## free-standing wurtzite (P6_3mc) ZnO(0001) slab with 7 cation layers, 2×2 supercell, 2 × (OH⁻ on the +P face, H⁺ on the −P face), 1 Ca_Zn per 36 Å² cell in the outermost +P cation layer
r2SCAN+rVV10 results
remark: not checked against measurements
solution energy (taking up rock-salt CaO and giving off wurtzite ZnO): -0.462 eV per Ca